According to DFT-PBEsol, a (10-11)-oriented surface of Co3Fe2 (R-3m, No. 166) (8.5 Å film) (remark: not the ground state) has a work function of 4.62 eV.
According to vdW-DF2, a (101)-oriented surface of Ni2SrGe2 (I4/mmm, No. 139) (11.5 Å film) has a work function of 4.57 eV.
At the r²SCAN+SOC level, the (100) surface of LaScP (I4/mmm) (6.3 Å film) shows a work function of 3.00 eV.
At the optB88-vdW level, the (110) surface of La2RuPd (Fm-3m) (12.6 Å film) shows a work function of 3.29 eV.
At the DFT-PBEsol level, the (100) surface of MnGaAl2 (I4/mmm) (7.5 Å film) shows a work function of 4.57 eV.
According to DFT-PBEsol, a thin (110)-oriented layer of RhMnTiHf (about 9 Å thick, with Re for the outermost Mn) has a work function of 4.58 eV.
At the DFT-PBEsol level, a (010)-oriented surface of IrPTe (Pmn21, No. 31) (19.6 Å film) shows a work function of 4.81 eV.
At the DFT-r2SCAN level, the (11-20) surface of NbCuSe2 (P63mc) (7.0 Å film) shows a work function of 4.65 eV.
At the HSE12s level, a (001)-oriented surface of Ni5Pt6P (Immm, No. 71) (11.5 Å film) (remark: doubtful) shows a work function of 4.94 eV.
According to DFT (LDA), a (100)-oriented surface of VLiF4 (Cmmm, No. 65) (9.6 Å film) has a work function of 7.05 eV.
At the DFT-r2SCAN level, a (110)-oriented surface of TiZr4N5 (I4/m, No. 87) (15.1 Å film) shows a work function of 2.24 eV.
According to TM, a thin (010)-oriented layer of PtIr2 (about 12 Å thick, with Cu for the outermost Ir) has a work function of 5.06 eV.
At the BEEF-vdW level, a (10-10)-oriented surface of AgZr2Sc6 (P-62m, No. 189) (21.8 Å film) shows a work function of 3.73 eV.
According to DFT-r2SCAN, a thin (001)-oriented layer of Sn2Lu (about 8 Å thick) has a work function of 3.97 eV.
According to DFT (LDA), a (10-10) film of Sr2Pt3Zn6 (about 13 Å thick (on the ordered crystal's own axes), with Au for the outermost Pt) has a work function of 3.77 eV.
According to optPBE-vdW, a (110)-oriented surface of ZnRh2B (Cmcm, No. 63) (13.9 Å film) has a work function of 4.51 eV.
At the optPBE-vdW level, a thin (11-20)-oriented layer of AlV2C (about 7 Å thick (on the ordered crystal's own axes)) shows a work function of 3.93 eV.
At the DFT-HSE06 level, a (101)-oriented surface of CuNb5 (P4/mmm, No. 123) (12.4 Å film) shows a work function of 3.44 eV.
At the DFT-r2SCAN level, a (10-11)-oriented surface of AgPt4 (R-3m, No. 166) (7.2 Å film) shows a work function of 5.52 eV.
At the DFT-PBEsol level, a (001)-oriented surface of V3Ti (P4/nmm, No. 129) (12.5 Å film) shows a work function of 3.57 eV.
At the BEEF-vdW level, a (100)-oriented surface of Ag2Ba4O (P21/m, No. 11) (14.6 Å film) shows a work function of 2.45 eV.
At the optB86b-vdW level, a (10-10)-oriented surface of Hf2ScN3 (P-3m1, No. 164) (13.7 Å film) shows a work function of 4.27 eV.
At the r²SCAN+SOC level, a (010)-oriented surface of SnGaIrCa (Cmc21, No. 36) (10.5 Å film) shows a work function of 2.92 eV.
According to r²SCAN+D3(BJ), a (001)-oriented surface of Ga2Nb3C (P4132, No. 213) (8.8 Å film) has a work function of 3.87 eV.
According to r²SCAN+SOC, a (10-10)-oriented surface of Cu2AuY3Mg3 (P-62m, No. 189) (19.2 Å film) has a work function of 3.11 eV.
According to HISS+SOC, a thin (111)-oriented layer of Cu2P (about 12 Å thick) has a work function of 5.12 eV.
At the DFT (LDA) level, the (110) surface of NiCuAl2 (Fm-3m) (8.2 Å film) shows a work function of 4.90 eV.
At the vdW-DF-cx level, a thin (110)-oriented layer of MoNb (about 9 Å thick, with W for the outermost Nb) shows a work function of 4.73 eV.
At the DFT-PBEsol level, the (110) surface of V4CrMn3 (P4/mmm) (10.1 Å film) shows a work function of 4.81 eV.
According to DFT-HSE06, a (11-20)-oriented surface of CuSrGe (P63/mmc, No. 194) (4.1 Å film) has a work function of 3.23 eV.
At the DFT-PBEsol level, a (100)-oriented surface of NiPt2Ti3Ge3 (Imm2, No. 44) (8.2 Å film) shows a work function of 4.23 eV.
At the DFT-PBEsol level, a (110)-oriented surface of Ru2Y4Mg3 (P2/m, No. 10) (6.8 Å film) shows a work function of 3.00 eV.